{"formula": "hafnium trisulphide (HfS3)", "sg": "P21/m", "case": "uniaxial strain ε = +3% along [100]", "xc": "rVV10", "remark": "without LO-TO splitting", "highest Γ-point phonon frequency [1/cm]": 493, "expt.": "unstrained HfS3 (P21/m): highest zone-centre phonon = 525 cm⁻¹ (Bu diatomic S-S stretch, infrared transmission)"}
{"formula": "SnV2O6", "sg": "C2/c", "case": "lattice parameters set to SnNb2O6 values", "xc": "PET-OMAD-S (machine-learned potential)", "remark": "without LO-TO splitting", "highest Γ-point phonon frequency [1/cm]": 864}
{"formula": "trisilver phosphate (Ag3PO4)", "sg": "I-42m", "xc": "PBEsol", "remark": "without LO-TO splitting", "highest Γ-point phonon frequency [1/cm]": 945}
{"formula": "V4Co4SiGe3", "sg": "P-43m", "case": "at 4 GPa", "xc": "HSE06", "remark": "without LO-TO splitting", "highest Γ-point phonon frequency [1/cm]": 407}
{"formula": "EuAgSeF", "sg": "P4/nmm", "case": "uniaxial strain ε = +3% along [110]", "xc": "PBEsol", "remark": "without LO-TO splitting", "highest Γ-point phonon frequency [1/cm]": 276}
{"formula": "Rb3CuI2", "sg": "Immm", "case": "biaxial ε_∥ = +1%, (001) plane", "xc": "LDA+U", "remark": "without LO-TO splitting", "highest Γ-point phonon frequency [1/cm]": 89}
{"formula": "diindium selenide (In2Se)", "sg": "P-3m1", "case": "biaxial ε_∥ = -1.5%, (11-20) plane", "xc": "PBEsol", "remark": "without LO-TO splitting", "highest Γ-point phonon frequency [1/cm]": 136}
{"formula": "zirconium monogermanide (ZrGe)", "sg": "Cmcm", "case": "biaxial ε_∥ = +3%, (001) plane", "xc": "PBEsol", "remark": "without LO-TO splitting", "highest Γ-point phonon frequency [1/cm]": 245}
{"formula": "SrPb2SnTe4", "sg": "P2/m", "case": "lattice parameters set to CaPb2SnTe4 values", "xc": "PBEsol", "remark": "without LO-TO splitting", "highest Γ-point phonon frequency [1/cm]": 141}
{"formula": "diindium sulfide (In2S)", "sg": "R-3m", "xc": "PBEsol", "remark": "without LO-TO splitting", "highest Γ-point phonon frequency [1/cm]": 178}
{"formula": "Ti2NbGeSi5", "sg": "C2", "xc": "PBEsol", "remark": "without LO-TO splitting", "highest Γ-point phonon frequency [1/cm]": 401}
{"formula": "MgTl2Se4", "sg": "R-3m", "case": "lattice parameters set to MgIn2Se4 values", "xc": "rVV10", "remark": "without LO-TO splitting", "highest Γ-point phonon frequency [1/cm]": 238}